{"compound": "Y5C3P", "space_group": "#63", "method": "r2SCAN", "density [g/cm^3]": 4.89, "energy relative to the most stable decomposition products [meV per atom]": 12, "E_coh [eV atom⁻¹]": 5.95, "D(EF) [per eV per atom]": 0.23}
{"compound": "ordered K0.5Na0.5Ba0.75Sr0.25Ir3Ge3", "space_group": "#99", "method": "r2SCAN", "density [g/cm^3]": 9.19, "energy relative to the most stable decomposition products [meV per atom]": 18, "E_coh [eV atom⁻¹]": 5.07, "D(EF) [per eV per atom]": 0.27}
{"compound": "WFeSi", "space_group": "Ama2", "method": "r2SCAN", "density [g/cm^3]": 12.11, "energy relative to the most stable decomposition products [meV per atom]": -61, "E_coh [eV atom⁻¹]": 6.03, "D(EF) [per eV per atom]": 0.48}
{"compound": "CuNiO2", "space_group": "#63", "method": "r2SCAN+U", "density [g/cm^3]": 6.61, "energy relative to the most stable decomposition products [meV per atom]": 37}
{"compound": "Os2TiGe", "space_group": "#225", "method": "r2SCAN+rVV10", "density [g/cm^3]": 14.89, "energy relative to the most stable decomposition products [meV per atom]": 0, "E_coh [eV atom⁻¹]": 6.98, "D(EF) [per eV per atom]": 0.02}
{"compound": "K2CuTiO4", "space_group": "#118", "method": "r2SCAN+rVV10", "density [g/cm^3]": 3.26, "energy relative to the most stable decomposition products [meV per atom]": 131, "E_coh [eV atom⁻¹]": 4.87}
{"compound": "BiAlO3", "space_group": "Pna21", "observed": "BiAlO3 (perovskite, R3c): density = 8.201 g/cm³ (from unit-cell volume)", "method": "r2SCAN", "density [g/cm^3]": 6.28, "energy relative to the most stable decomposition products [meV per atom]": 103, "E_coh [eV atom⁻¹]": 5.08}
{"compound": "Ag2HfSiO5", "space_group": "#19", "method": "r2SCAN", "density [g/cm^3]": 7.01, "energy relative to the most stable decomposition products [meV per atom]": 98, "E_coh [eV atom⁻¹]": 5.69}
{"compound": "Cu2SnO5", "space_group": "#15", "method": "r2SCAN+rVV10", "density [g/cm^3]": 6.60, "energy relative to the most stable decomposition products [meV per atom]": 92, "E_coh [eV atom⁻¹]": 4.31}
{"compound": "CrNbO5", "space_group": "P-1", "method": "r2SCAN+U+rVV10", "density [g/cm^3]": 4.97, "energy relative to the most stable decomposition products [meV per atom]": 106}
{"compound": "Na2Mg3Pb2", "space_group": "#72", "method": "r2SCAN", "density [g/cm^3]": 4.83, "E_coh [eV atom⁻¹]": 2.03, "D(EF) [per eV per atom]": 0.191}
{"compound": "BaSc2Sn3", "space_group": "#12", "method": "r2SCAN", "density [g/cm^3]": 5.15, "energy relative to the most stable decomposition products [meV per atom]": 179, "E_coh [eV atom⁻¹]": 3.88, "D(EF) [per eV per atom]": 0.60}
{"compound": "Cu2Co5O8", "space_group": "#164", "method": "r2SCAN+U", "density [g/cm^3]": 5.89, "D(EF) [per eV per atom]": 0.108}
{"compound": "MgAl2TiO6", "space_group": "R-3", "method": "r2SCAN", "density [g/cm^3]": 3.95, "energy relative to the most stable decomposition products [meV per atom]": 37, "E_coh [eV atom⁻¹]": 6.30}
{"compound": "FeCN2 (iron cyanamide)", "space_group": "#194", "method": "r2SCAN+rVV10", "density [g/cm^3]": 3.96, "E_coh [eV atom⁻¹]": 5.55}
{"compound": "Y2Zn2O5", "space_group": "#14", "method": "r2SCAN", "density [g/cm^3]": 5.29, "energy relative to the most stable decomposition products [meV per atom]": 77, "E_coh [eV atom⁻¹]": 5.62}